crystal  symmetry  case  functional  remark  result
MnPt6Zn5  Cmmm  (010) surface, 12.0 Å film  DFT (PBEsol)  not the ground state  density of states within about 0.2 eV of the Fermi energy 0.350 states/eV per atom; spin polarization ratio near the Fermi energy -11.17 %; maximum atom-resolved spin moment 3.688 μ_B
Pt2CuZn(11-20) surface  R-3m, no. 166  d_slab = 5.5 Å  DFT (r2SCAN)  -  density of states within about 0.2 eV of the Fermi energy 0.535 states/eV per atom
Ru2NiCuAl4(100) surface  I4mm, no. 107  d_slab = 6.0 Å  HSE12s  -  density of states within about 0.2 eV of the Fermi energy 0.438 states/eV per atom
V2W(10-10) surface  P6_3/mmc, no. 194  d_slab = 8.5 Å  r2SCAN+SOC  -  density of states within about 0.2 eV of the Fermi energy 0.929 states/eV per atom
Sc5Si2Te2  -  (001)-oriented film, slab thickness of about 11 Å, surface indexed in the ordered cell  hybrid DFT (HSE06)  -  density of states within about 0.2 eV of the Fermi energy 0.628 states/eV per atom
TaSn3S8  C2/m, no. 12  2D sheet, thickness 1 layer  DFT-LDA  -  density of states within about 0.2 eV of the Fermi energy 0.147 states/eV per atom
Sr5Mg(10-10) surface  P-62m, no. 189  d_slab = 18.2 Å  TM  doubtful  density of states within about 0.2 eV of the Fermi energy 1.096 states/eV per atom
MoCoNi2(100) surface  I4/mmm, no. 139  d_slab = 8.7 Å  WC  -  density of states within about 0.2 eV of the Fermi energy 1.167 states/eV per atom
Zr4GaSi(101) surface  P4/mcc, no. 124  d_slab = 6.2 Å  r2SCAN+SOC  -  density of states within about 0.2 eV of the Fermi energy 0.911 states/eV per atom
TaCo3  P6_3/mmc, no. 194  -  DFT (r2SCAN)  -  density of states within about 0.2 eV of the Fermi energy 0.802 states/eV per atom
CuAu5Sn4(110) surface  I4, no. 79  d_slab = 11.8 Å  hybrid DFT (HSE06)  -  density of states within about 0.2 eV of the Fermi energy 0.285 states/eV per atom
SrLa2P(11-20) surface  R3m, no. 160  d_slab = 8.1 Å  DFT (r2SCAN)  -  density of states within about 0.2 eV of the Fermi energy 1.281 states/eV per atom
TiV2Mn  Immm  (100) surface, 5.8 Å film  DFT (r2SCAN)  doubtful  density of states within about 0.2 eV of the Fermi energy 0.875 states/eV per atom; spin polarization ratio near the Fermi energy 29.70 %; maximum atom-resolved spin moment 4.156 μ_B
Ca2RhN2  I4/mmm  (001) surface, 12.2 Å film  DFT (r2SCAN)  -  density of states within about 0.2 eV of the Fermi energy 0.723 states/eV per atom
La5GaSe4  I4/m, no. 87  -  hybrid DFT (HSE06)  -  density of states within about 0.2 eV of the Fermi energy 0.343 states/eV per atom
Ni  Fm-3m  (001) surface, 12.1 Å film  DFT (r2SCAN)  -  density of states within about 0.2 eV of the Fermi energy 1.264 states/eV per atom; spin polarization ratio near the Fermi energy -78.26 %; maximum atom-resolved spin moment 0.802 μ_B
LaPdBi2  -  (101) film, about 8 Å thick (on the ordered crystal's own axes)  DFT (PBEsol)  -  density of states within about 0.2 eV of the Fermi energy 0.704 states/eV per atom
VIrAl2  Fm-3m, no. 225  -  HLE17  -  density of states within about 0.2 eV of the Fermi energy 0.295 states/eV per atom; ⟨vF⟩ 7.257 10⁵ m/s; spin polarization ratio near the Fermi energy 2.85 %; maximum atom-resolved spin moment 2.725 μ_B
TaMnPt2(100) surface  I4/mmm, no. 139  d_slab = 7.7 Å  DFT (PBEsol)  -  density of states within about 0.2 eV of the Fermi energy 0.878 states/eV per atom; spin polarization ratio near the Fermi energy -10.24 %; maximum atom-resolved spin moment 4.147 μ_B
Ti2MoGe6  C222, no. 21  -  DFT (PBEsol)  -  density of states within about 0.2 eV of the Fermi energy 0.333 states/eV per atom
CoPt2Ni2Si4  P3m1, no. 156  -  HISS  -  density of states within about 0.2 eV of the Fermi energy 0.293 states/eV per atom
Zr4VN4  I4/m, no. 87  -  r2SCAN+rVV10  -  density of states within about 0.2 eV of the Fermi energy 0.371 states/eV per atom
Au2Ag8Zn  -  (001)-oriented film, ca. 12 Å thick, in the ordered crystal's own setting, outermost Ag sites occupied by Cu  DFT (r2SCAN)  -  density of states within about 0.2 eV of the Fermi energy 0.259 states/eV per atom
MoPt2Cu(110) surface  P4/mmm, no. 123  d_slab = 7.8 Å  hybrid DFT (HSE06)  -  density of states within about 0.2 eV of the Fermi energy 0.607 states/eV per atom
Ba3CuIn(110) surface  C2/m, no. 12  d_slab = 8.4 Å  DFT (r2SCAN)  -  density of states within about 0.2 eV of the Fermi energy 0.997 states/eV per atom
CrCo5  Cm  -  optB88-vdW  doubtful  density of states within about 0.2 eV of the Fermi energy 1.181 states/eV per atom; spin polarization ratio near the Fermi energy -10.01 %; maximum atom-resolved spin moment 1.110 μ_B
BaNi2Ge(11-20) surface  R-3m, no. 166  d_slab = 8.2 Å  DFT (PBEsol)  doubtful  density of states within about 0.2 eV of the Fermi energy 0.816 states/eV per atom
PtPd2Ge4(10-11) surface  R-3m, no. 166  d_slab = 13.5 Å  hybrid DFT (HSE06)  -  density of states within about 0.2 eV of the Fermi energy 0.302 states/eV per atom
Y2ZrRh3  P-3m1, no. 164  -  hybrid DFT (HSE06)  -  density of states within about 0.2 eV of the Fermi energy 0.511 states/eV per atom
Ag2Cu3(100) surface  P4/nmm, no. 129  d_slab = 11.5 Å  hybrid DFT (HSE06)  doubtful  density of states within about 0.2 eV of the Fermi energy 0.228 states/eV per atom
WPd3(100) surface  I4/mmm, no. 139  d_slab = 7.7 Å  TM  -  density of states within about 0.2 eV of the Fermi energy 0.761 states/eV per atom
Ag2Cu7(101) surface  I4/mmm, no. 139  d_slab = 10.9 Å  hybrid DFT (HSE06)  -  density of states within about 0.2 eV of the Fermi energy 0.223 states/eV per atom